r2SCAN predicts that Pb5CuF12 (space group Amm2) has a net magnetization of 0.00 μ_B/atom.
PBE predicts that NpPdAuGe2 (space group I-4m2) has a D<sub>calc</sub> of 11.67 g/cm³, a ΔE vs. competing phases of 46 meV atom⁻¹, an atomisation energy per atom of 4.20 eV atom⁻¹ and an electronic density of states at the Fermi level N(E<sub>F</sub>) of 0.78 per eV per atom.
r2SCAN gives Rb(HF)F·H<sub>2</sub>O (space group Pc) a ΔH<sub>f</sub> of -1.79 eV atom⁻¹.
r2SCAN predicts that Sr<sub>5</sub>Fe<sub>6</sub>O<sub>18</sub> (space group R3m) has a ΔH<sub>f</sub> of -2.05 eV atom⁻¹.
vdW-DF3-opt2 gives BiCdO<sub>2</sub>Br (space group P2<sub>1</sub>/m) a D<sub>calc</sub> of 7.13 g/cm³ and a ΔE vs. competing phases of -4 meV atom⁻¹.
r2SCAN gives KGdAg<sub>4</sub> (space group F-43m) a V/N of 22.6 Å^3/atom.
r2SCAN gives Na<sub>4</sub>CrH<sub>5</sub> (space group P4/nmm) a maximum local magnetic moment of 2.73 μ_B, a magnetization of 0.00 T, an absolute spin polarisation at the Fermi level of 0.0 % and an E(lowest non-FM order) − E(FM) of -694 meV per magnetic atom.
a study of an altermagnet's splitting in HSE06 (with r2SCAN's k-mesh correction) gives KMn<sub>2</sub>H<sub>5</sub> (space group I222) (remark: from a coarse k-mesh) a HSE06 mean altermagnetic band splitting of 0.117 eV.